DFT results

Formula; Symmetry; System; Method; Remark; Result
Si(110), with one H on each top Si atom; -; etch step (*Si)(*SiH)2SiH + H2O(g) → (*SiH)2SiH(OH) + *SiH (H2O breaking the Si-Si back bond), 1.25 nm² cell; r2SCAN+rVV10; so low a frequency is only rough; lower bound on the imaginary frequency of the transition state 174 cm⁻¹
MgCp2 adsorbed on bare C54-TiSi2(001); -; molecular adsorbate, areal density 0.64 nm⁻²; r2SCAN+rVV10; "partly dissociated, with a bond stretched by over 18%; the thin slab distorts; the surface is metastable, as it has a lower form"; "slab deformation energy 0.22 eV; molecular deformation energy on adsorption 1.91 eV; interaction energy between the deformed adsorbate and the deformed surface -3.60 eV; nonlocal vdW term of the adsorption energy -0.65 eV"
bond-scission step CH₃C(O)₂CHC(CH₃)O(a) → acac(a) + O(a) on the Rh(211) slab; -; acac: acetylacetonate; rev-vdW-DF2; not checked against measurements; ΔEr (each adsorbed species calculated separately) -0.82 eV
the Σ5 (310)[001] symmetric tilt grain boundary in bcc Ta; -; -; r2SCAN; this method missed its lab check; "grain boundary energy (γgb) 1.425 J/m²; excess volume divided by interface area, δV 0.30 angstrom"
aqueous conversion of [SrF(OH)(H2O)6] (distorted dodecahedral, singlet) to [SrF(OH)(H2O)4] (trigonal prismatic, singlet); -; liquid water as the balancing species; ωB97M-V/SMD//B3LYP-D4 with no outer waters; not checked against measurements; standard Gibbs free energy change at 25 °C 8.6 kJ mol⁻¹
hydroxylated (1̄11) face of monoclinic-phase ZrO₂ bearing 4.5 bridging OH groups per square nanometer; -; "Zr atom (in C6H18N3Zr; bonded to 3 N, and to 2 O of the surface) of the adsorbed product of the step O-H* + Zr(NMe2)4 → O-Zr(NMe2)3* + HNMe2, surface coverage 0.75 nm⁻²"; PBEsol ΔSCF on r2SCAN+rVV10 geometries; "its lab check passed, but had no case like this; the product may have lower forms; less sure for a transition metal in a compound"; Zr 3d5/2 CLS relative to the substrate component -0.80 eV
amorphous InGaZnO4; -; "O atom (bonded to 1 In and 3 Zn; 3.54 Å from the defect) at an O vacancy (charge +2; the missing O was bonded to 2 Ga and 1 Zn; nearest metals Zn at 1.8 Å, Ga at 2.2 Å, Ga at 2.3 Å, Zn at 2.9 Å and Zn at 3.4 Å)"; r2SCAN; "not checked against measurements; a learned potential made the glass; without the cell's charged background, about 0.2 eV higher per unit of positive charge; with the core hole its sign may differ"; "initial-state contribution to the O 1s binding energy shift from the average over O atoms in the defect-free film -0.47 eV; ΔEB(O 1s, initial state) with respect to the same site in the defect-free cell -0.36 eV"
3-atom antimony cluster on an unsupported MoS₂ monolayer with one out of 16 upper-layer S atoms missing; -; lowest-energy structure lying parallel to the surface; r2SCAN+rVV10; the flat form isn't level; "r_min(Sb-Sb) within the cluster 2.72 angstrom; shortest bond length to surface S 2.96 angstrom; net Bader charge of the cluster 0.43 e; total Hirshfeld spin moment of the cluster 0.0 μ_B; cluster–support adhesion energy, E_adh (gas-phase cluster fixed in the adsorbed geometry as reference, positive for binding) 1.32 eV"
reaction Ti(cyclo[CCHCHCHCHCH])* → Ti* + cyclo[CCHCHCHCHCH]* on Al-terminated γ-TiAl(110); -; -; r2SCAN+rVV10//rev-vdW-DF2; "the same calculation in rev-vdW-DF2 missed its lab check; the energy of spin polarization is rev-vdW-DF2's; no saddle was found on the path; the slab's lower magnetic state isn't used; the top lies below the separated reactants or products"; maximum energy along the proposed reaction path, relative to the adsorbed reactant 1.91 eV
Ge(SiH₃)₂F-SiH₃ cluster model of SiGe at the second transition state of germanium–silicon bond scission by OH⁻ in aqueous medium; -; "3 further explicit waters, etchant at 1 mol/L, associative path; at this point: Ge-Si breaks"; B3LYP-D4/C-PCM; -; "Ge(central)–Si(leaving) bond length 3.129 angstrom; imaginary frequency (absolute value) 137 cm⁻¹"
fcc Ca; Fm3̄m, cubic; -; r2SCAN; not checked against measurements; "Ca s-orbital share of the PDOS at EF 15 %; Ca p-orbital share of the PDOS at EF 41 %; Ca d-state weight in the summed PDOS at EF 44 %"
uncovered W(110) vs. NH₂/NH-terminated amorphous Si₃N₄ (4.3 and 4.3 per nm² respectively); -; "initial uptake of bis(diethylamino)silane after the inhibitor aniline (100 Pa; a layer with a one-molecule gap in each cell wherever it stays), p_precursor = 10 Pa"; transition-state theory on optB88-vdW//r2SCAN+rVV10 (no better than guessing on published processes); "r2SCAN+rVV10 missed its lab check on sticking probabilities; first steps on ideal surfaces, not a film's selectivity; one patch of a glass that a learned potential made; the slab has a lower form; this approach missed its lab check on selectivity; uptake on W(110) may be too high"; "log10 of the ratio of the uptake rate on W(110) to that on Si₃N₄ at 150 °C 11.4; log10 of the ratio of the uptake rate on W(110) to that on Si₃N₄ at 250 °C 10.7; log10 of the ratio of the uptake rate on W(110) to that on Si₃N₄ at 350 °C 10.1"